Calculated properties

compound & symmetry & functional & remark & result \\
\hline
CuAsO$_{2}$ & P-1 & r2SCAN+D3(BJ) & doubtful & hole mass (harmonic mean over directions) 0.976 m_e \\
MgVO3 & Cmcm & hybrid DFT (HSE06) & doubtful & computed widest gap near the Fermi level 3.869 eV \\